| Compound | System | Theory | Remark | Result |
|---|---|---|---|---|
| isolated slab with 8 metal-atom layers built from bulk P21/c HfO2 in the (-101) orientation | with 5 H2O taken up on each face per 35 Å² cell | r2SCAN+rVV10 | not checked against measurements | energy measured from the monoclinic (P21/c) bulk and a reservoir of free H2O at 0 K -248.6 meV per cation |
| antipolar o-Hf0.5Zr0.5O2 (010) film (Pbca, freestanding, 6 cation layers thick) | indexed on a 10.0 × 5.2 × 5.1 Å cell, Hf and Zr in alternate planes, with 5 H2O taken up on each face per 51 Å² cell | one-shot HSE06 on r2SCAN+rVV10 orbitals and geometries | not checked against measurements | energy measured from the monoclinic (P21/c) bulk and a reservoir of free H2O at 0 K 21.0 meV per cation; total energy of the corresponding bulk phase relative to the bulk m-phase (P21/c) 54.8 meV per cation |
| isolated slab with 5 metal-atom layers built from bulk P21/c ZrO2 in the (111) orientation | with 4 H2O taken up on each face per 49 Å² cell | one-shot HSE06 on r2SCAN+rVV10 orbitals and geometries | not checked against measurements | energy measured from the monoclinic (P21/c) bulk and a reservoir of free H2O at 0 K -21.7 meV per cation |